{"formula": "tungsten digermanide (WGe₂)", "sg": "No. 180", "xc": "DFT (PBEsol)", "formation energy [eV/atom]": 0.1}
{"formula": "Cs2AlCl5", "sg": "P4/mmm", "xc": "PBEsol+D3(BJ)", "formation energy [eV/atom]": -2.2}
{"formula": "Ta3Au", "sg": "Cmmm", "xc": "HSE06 hybrid DFT", "remark": "doubtful: it includes the strain energy of another functional's geometry", "formation energy [eV/atom]": -0.1}
{"formula": "mercuric sulfide (HgS)", "sg": "No. 136", "xc": "r2SCAN meta-GGA", "formation energy [eV/atom]": -0.2, "measured": "HgS (α (cinnabar), P3121): formation enthalpy = -58.2 kJ/mol (298 K)"}
{"formula": "Ag₂HPS₄", "sg": "No. 1", "xc": "DFT (PBEsol)", "formation energy [eV/atom]": -0.2}
{"formula": "RhPt₄Al₅", "sg": "No. 123", "xc": "PET-OMat-S (machine-learned potential)", "formation energy [eV/atom]": -1.0}
{"formula": "Al₃BN₂As₂", "sg": "No. 156", "xc": "rMS-RPBEl", "formation energy [eV/atom]": -0.4}
{"formula": "Nb₃IrRu₂", "sg": "No. 123", "xc": "DFT (PBEsol)", "formation energy [eV/atom]": -0.3}
{"formula": "Mg2Hg4SeS5", "sg": "Cm", "xc": "HSE06 hybrid DFT", "formation energy [eV/atom]": -0.7}
{"formula": "GaAl₄Sb₅", "sg": "No. 160", "xc": "GAM", "formation energy [eV/atom]": 0.3}
{"formula": "Pb₃HgSTe₃", "sg": "No. 160", "xc": "PET-MAD-S 1.6 (machine-learned potential)", "formation energy [eV/atom]": -0.4}
{"formula": "Ag₃In₂GaO₆", "sg": "No. 12", "xc": "DFT (PBEsol)", "formation energy [eV/atom]": -1.1}